[HSEsol] wurtzite beryllia, Li_{Be}-Li_{Be} complex, most stable geometry for each charge state (remark: not checked against measurements): lowest principal value of the elastic dipole (positive if it expands the crystal) (charge 0) = 4.8 eV, middle principal value of the elastic dipole (positive if it expands the crystal) (charge 0) = 20.1 eV, highest principal value of the elastic dipole (positive if it expands the crystal) (charge 0) = 23.5 eV
[hybrid DFT (HSE06)] zinc-blende gallium(III) arsenide, Va_{As}-Mg_{Ga} complex, most stable geometry for each charge state: lowest principal value of the elastic dipole (positive if it expands the crystal) (charge -1, Fermi level at the valence band top) = -11.0 eV, middle principal value of the elastic dipole (positive if it expands the crystal) (charge -1, Fermi level at the valence band top) = -10.1 eV, highest principal value of the elastic dipole (positive if it expands the crystal) (charge -1, Fermi level at the valence band top) = -1.6 eV
[DFT (r2SCAN)] zinc-blende silicon carbide, K_{i} defect, in the lowest-lying minimum on its diffusion path (remark: not checked against measurements): lowest principal value of the elastic dipole (positive if it expands the crystal) (charge +1, Fermi level at the valence band top) = 11.2 eV, middle principal value of the elastic dipole (positive if it expands the crystal) (charge +1, Fermi level at the valence band top) = 11.2 eV, highest principal value of the elastic dipole (positive if it expands the crystal) (charge +1, Fermi level at the valence band top) = 63.1 eV
[DFT (r2SCAN)] zinc-blende ZnS (space group F-43m, cubic), H_{i}-Al_{Zn} complex, most stable geometry for each charge state (remark: the pair may not be bound; not checked against measurements): lowest principal value of the elastic dipole (positive if it expands the crystal) (charge +2, Fermi level at the valence band top) = 8.1 eV, middle principal value of the elastic dipole (positive if it expands the crystal) (charge +2, Fermi level at the valence band top) = 8.6 eV, highest principal value of the elastic dipole (positive if it expands the crystal) (charge +2, Fermi level at the valence band top) = 11.3 eV
[DD-r2SCAN] alpha-quartz SiO2 (space group P3221), S on O's site next to a vacancy of O, in its lowest form at each charge (remark: not checked against measurements): lowest principal value of the elastic dipole (positive if it expands the crystal) (charge 0) = -7.5 eV, middle principal value of the elastic dipole (positive if it expands the crystal) (charge 0) = 3.2 eV, highest principal value of the elastic dipole (positive if it expands the crystal) (charge 0) = 12.0 eV
[DFT (PBEsol)] BN (space group F-43m), Mg on B's site next to a vacancy of B, in the lowest form on its migration path (remark: the pair may not be bound; not checked against measurements): lowest principal value of the elastic dipole (positive if it expands the crystal) (charge -4, Fermi level at the valence band top) = 33.6 eV, middle principal value of the elastic dipole (positive if it expands the crystal) (charge -4, Fermi level at the valence band top) = 34.8 eV, highest principal value of the elastic dipole (positive if it expands the crystal) (charge -4, Fermi level at the valence band top) = 35.4 eV
[DD-r2SCAN] HfZrO4 (HZO) (space group Pc, monoclinic), Va_{O}-La_{Hf} complex, ordered phase of the alloy, minimum-energy defect configuration at each q (remark: the supercell may bias an open shell's anisotropy; not checked against measurements): lowest principal value of the elastic dipole (positive if it expands the crystal) (charge 0) = 10.6 eV, middle principal value of the elastic dipole (positive if it expands the crystal) (charge 0) = 13.1 eV, highest principal value of the elastic dipole (positive if it expands the crystal) (charge 0) = 15.2 eV
[hybrid DFT (HSE06)] bixbyite indium(III) oxide, Zn_{In}-F_{O} complex, most stable geometry for each charge state (remark: the supercell may bias an open shell's anisotropy; not checked against measurements): lowest principal value of the elastic dipole (positive if it expands the crystal) (charge +1, Fermi level at the valence band top) = -7.0 eV, middle principal value of the elastic dipole (positive if it expands the crystal) (charge +1, Fermi level at the valence band top) = -0.8 eV, highest principal value of the elastic dipole (positive if it expands the crystal) (charge +1, Fermi level at the valence band top) = 0.5 eV
[hybrid DFT (HSE06)] cubic diamond (carbon), Mg_{C}-Ge_{C} complex, most stable geometry for each charge state: lowest principal value of the elastic dipole (positive if it expands the crystal) (charge +1, Fermi level at the valence band top) = 19.4 eV, middle principal value of the elastic dipole (positive if it expands the crystal) (charge +1, Fermi level at the valence band top) = 65.9 eV, highest principal value of the elastic dipole (positive if it expands the crystal) (charge +1, Fermi level at the valence band top) = 69.5 eV
[RPBE] hcp cobalt, pair made of a vacancy and vanadium at a substitutional site, in the lowest-lying minimum on its diffusion path (remark: a rival form or path lies close; this method missed its lab check): lowest principal value of the elastic dipole (positive if it expands the crystal) = -3.4 eV, middle principal value of the elastic dipole (positive if it expands the crystal) = -2.7 eV, highest principal value of the elastic dipole (positive if it expands the crystal) = -0.9 eV
[DFT (r2SCAN)] monoclinic gallium(III) oxide, H_{i}-Fe_{Ga} complex, most stable geometry for each charge state (remark: the pair may not be bound; the supercell may bias an open shell's anisotropy; not checked against measurements): lowest principal value of the elastic dipole (positive if it expands the crystal) (charge +2, Fermi level at the valence band top) = -0.3 eV, middle principal value of the elastic dipole (positive if it expands the crystal) (charge +2, Fermi level at the valence band top) = 2.9 eV, highest principal value of the elastic dipole (positive if it expands the crystal) (charge +2, Fermi level at the valence band top) = 4.6 eV
[hybrid DFT (HSE06)] zinc-blende gallium(III) phosphide, Au_{Ga} defect, most stable geometry for each charge state (remark: not checked against measurements): lowest principal value of the elastic dipole (positive if it expands the crystal) (charge -1, Fermi level at the valence band top) = -2.7 eV, middle principal value of the elastic dipole (positive if it expands the crystal) (charge -1, Fermi level at the valence band top) = 3.3 eV, highest principal value of the elastic dipole (positive if it expands the crystal) (charge -1, Fermi level at the valence band top) = 3.3 eV